First-principles data

According to PET-MAD (a learned potential, grain ang: 18, relaxed ang: 12), Mo Σ3(110) twist GB + S_Mo (large-volume site) has a ΔE_seg per defect of -0.95 eV, a grain boundary energy per unit area of -0.0800 J/m^2 and a GB excess volume of 0.593 Å.
According to kinetic Monte Carlo on BEEF-vdW (VASP), O on Nb(110) exposed to 1.3 L O2 at 350 K has an O_ads coverage of 0.31 ML.
According to CCSD(T) at the basis limit, the oxidative addition of the H3Si–SiH3 bond to SiHF has a barrier to insertion of 29.22 kJ/mol, an energy of reaction of -179.28 kJ/mol and a triplet energy of the inserting species relative to its singlet of 167.30 kJ/mol.
According to the mean of r²SCAN and BEEF-vdW, O/Tc(0001) (ε = +9%) has an O adsorption energy at 1/4 ML coverage of -4.11 eV, a differential O adsorption energy from 1/4 to 1/2 ML of -3.69 eV, an adsorption energy of oxygen on increasing the coverage from 1/2 to 1 ML of -2.97 eV, a perpendicular O vibrational frequency at 1/4 ML of 414 cm⁻¹ and a ΔE_swap of the top two layers with O adsorbed of 0.00 eV atom⁻¹.
At the PET-MAD (a learned potential) level, Cu Σ3(110) twist GB + C_Cu (large-volume site) shows a ΔE_seg per defect of -0.28 eV, a grain boundary energy per unit area of 0.6 J/m^2 and a GB excess volume of 0.462 Å.
According to r²SCAN (our DFT code, on a learned potential's structure), the Ir Σ11(113) grain boundary with C at interstitial site 1 has a RA of 0.502 fΩ m².
At the the mean of r²SCAN and BEEF-vdW level, oxygen on Ni(111) at +1.5% strain shows an O adsorption energy at 1/4 ML coverage of -2.45 eV, a ΔΦ at 1/4 ML of 0.92 eV and a ΔE_swap of the top two layers with O adsorbed of 0.00 eV atom⁻¹.
According to a tunnelling model on HSE06 + SOC, In for Si in plane 4 (site 1, with 4 Si as neighbours) at a contact of amorphous Ti0.50Si0.50 on Si, sample 11 has a log10 of the specific contact resistivity in Ω·cm² of -9.09.
At the LDA (SIESTA, on a learned potential's structure, single-ζ) level, a Σ = 7 (123) boundary in Cu with O inserted into interstice 1 shows a RA of 0.819 fΩ m².
According to r²SCAN (our DFT code, on a learned potential's structure, grain ang: 15, mesh ang: 48, relaxed ang: 10), Mo Σ11(332) GB + Mo vacancy (largest-volume site) has a ΔE_seg per defect of -3.09 eV.
According to HSE06 + SOC, P for Ge in plane 4 (site 3, with 2 Ge and 2 Si as neighbours) at a contact of amorphous Ti0.50(Si,Ge)0.50 on Si0.5Ge0.5, sample 22 has an energy change on segregation from the bulk of -0.37 eV and an n-SBH change of -0.660 eV.
According to ωB97M-V (PySCF, def2-TZVPD, basis: jun-cc-pV(T+d)Z), the oxidative addition of the H3Si–OCH3 bond to GaH has an energy of reaction of -43.69 kJ/mol.
At the DFT (r2SCAN) level, sulfur substituted for silicon at site 5 (next to 3 Ti and 2 Si) in atomic layer 1 of wide sample 4 of an amorphous Ti0.50Si0.50 contact on silicon shows a dopant-induced volume change of 15.3 Å³, a residual energy (dopant removed) of -4e-05 eV and an absolute residual volume change after dopant removal of 0.25 Å³.
At the r²SCAN (our DFT code, on a learned potential's structure) level, the Ru (10-11) grain boundary with substitutional C at the loose site in a 2-fold supercell shows a RA of 0.742 fΩ m².
At the DFT (r2SCAN) level, the selenium dopant occupying germanium site 3, surrounded by 4 Ti and 3 Si, in the film of an a-Ti0.50(Si,Ge)0.50-on-Si0.5Ge0.5 contact (wide sample 3) shows a dopant-induced volume change of 8.07 Å³, a residual energy (dopant removed) of 0.24 eV and an absolute residual volume change after dopant removal of 1.1 Å³.
At the DFT (r2SCAN) level, a Σ27(115) copper grain boundary modeled in a 2-fold cell with the atom at the small-volume site removed shows a GB excess volume of 0.314 Å and a RA of 0.123 fΩ m².
According to HSE06 (VASP, on relaxed structures, arrangements: 3), Si migration along the Si⁰–Si²⁺–O path at the Si(001)/SiO2 interface (model A, entry 20, Si–Si = 2.36 Å, ∠Si–O–Si = 139°) has a formation energy E_f relative to the atom in bulk crystalline Si of 4.15 eV.
According to DFT (r2SCAN), a Σ3(112) grain boundary in Mo with O at interstitial site 1 and C at interstitial site 2, in a 2-fold supercell has a ΔE_seg per defect of -1.48 eV, a grain boundary energy per unit area of -1.27 J/m^2, a GB excess volume of 0.561 Å and a RA of 1.346 fΩ m².
At the r²SCAN (our DFT code, on a learned potential's structure, grain ang: 15, mesh ang: 32, relaxed ang: 10) level, a Σ19(331) grain boundary in Rh with N in hole 1 shows a ΔE_seg per defect of -1.01 eV and a grain boundary energy per unit area of 0.32 J/m^2.
At the hybrid DFT (HSE06) level, H hop via O–Si⁴⁺–O in a-SiO2 (model A, site 100, θ(Si–O–Si) = 144°, 140°, q = +1) shows an E_f (relative to the atom in c-Si and the same-charge host) of -5.00 eV.
According to HSE06 + SOC, As_Si at the a-Mo0.33Si0.67/Si contact (plane 3, site 1, 4 Si neighbours, sample 1) has an energy change on segregation from the bulk of -0.59 eV and an n-SBH change of -0.425 eV.
At the CCSD(T) (PySCF, jul-cc-pV(D+d)Z) level, the decomposition of F3Si–CF3 by loss of CF2 shows an Ea of 1.169 eV.
At the DFT (r2SCAN) level, a Σ17(530) grain boundary in Cu with substitutional S at the tight site shows a ΔE_seg per defect of -1.10 eV, a grain boundary energy per unit area of 0.47 J/m^2, a GB excess volume of 0.641 Å and a RA of 0.498 fΩ m².
At the BEEF-vdW (VASP) level, O/Pt_2ML/Pd(111) (+1% strain) shows an O adsorption energy at 1/4 ML coverage of -0.99 eV and a perpendicular O vibrational frequency at 1/4 ML of 435 cm⁻¹.